DFT results

According to PBE, the (10-10) surface of Li3YBi2 (space group P-3m1) (16.1 Å film) has a theoretical band gap of 0.00 eV.
At the PBE level, ordered GaP₀.₅Sb₀.₅ (space group No. 8) shows a theoretical band gap of 0.00 eV.